Computed values

At the PBEsol level, Li₃Pb in Fm3̄m, cubic shows a bulk elastic modulus of 27 GPa. According to revPBE, HfGeN2 in P4/mmm has a bulk elastic modulus of 179 GPa. At the PET-OMAD-S (machine-learned potential) level, Ga₃B₂P₅ in R3m, rhombohedral shows a bulk elastic modulus of 102 GPa. At the MACE-MPA-0 (machine-learned potential) level, LuIn₂GaO₆ in R3, rhombohedral shows a bulk elastic modulus of 154 GPa. According to PET-OMAD-S (machine-learned potential), YNbB4 in Pmmm has a bulk elastic modulus of 207 GPa. According to EAM (force field), Mo₃Pd in Pm3̄m, cubic has a bulk elastic modulus of 148 GPa. According to SevenNet-0 (machine-learned potential), GeSi7C8 in R3m has a bulk elastic modulus of 203 GPa. In the lab, InAs (F-43m) shows a bulk modulus of 58 GPa (300 K). According to PBEsol, wurtzite InAs has a bulk elastic modulus of 57 GPa.